Simulation summary

Crystal  Space group  Method  r2SCAN-calculated K_Reuss at 300 K [GPa]
Al2Si2O7  C2/c  r²SCAN, Reuss's bound at 300 K  135.6
A15 OsMo3  -  r²SCAN, Reuss's bound at 300 K  296.3
Ag2BeGeO4  I-4  r²SCAN, Reuss's bound at 300 K  122.1